r2SCAN run on Mn6CoIr [Amm2, #38] finished: sizes of spin moments (with spin-orbit coupling, Co) = 1.64 μB, sizes of spin moments (with spin-orbit coupling, Ir) = 0.33 μB, net spin moment (with spin-orbit coupling) = 8.66 μB per formula unit
r2SCAN run on Ni3Pt4In [Pmma] finished: sizes of spin moments (with spin-orbit coupling, Ni) = 0.92 μB, sizes of spin moments (with spin-orbit coupling, Pt) = 0.21 μB, net spin moment (with spin-orbit coupling) = 3.33 μB per formula unit
r2SCAN+U+rVV10 run on RbTlWCl6 [P-31c] finished: sizes of spin moments (with spin-orbit coupling, W) = 1.22 μB
r2SCAN+U run on RbCr2SnO8 [C2/m, #12] finished: sizes of spin moments (with spin-orbit coupling, Cr) = 0.42 μB, net spin moment (with spin-orbit coupling) = 1.00 μB per formula unit
r2SCAN run on YNi6Pt6 [Immm, #71] finished: sizes of spin moments (with spin-orbit coupling, Pt) = 0.22 μB, net spin moment (with spin-orbit coupling) = 6.11 μB per formula unit
r2SCAN+rVV10 run on Na2Pb3USe6 [C2/m, #12] finished: sizes of spin moments (with spin-orbit coupling, U) = 1.87 μB
r2SCAN+rVV10 run on CmS2Br2 [C2/m, #12] finished: sizes of spin moments (with spin-orbit coupling, Cm) = 6.54 μB
r2SCAN run on BaCrTeO6 [C2, #5] finished: sizes of spin moments (with spin-orbit coupling, Cr) = 1.64 μB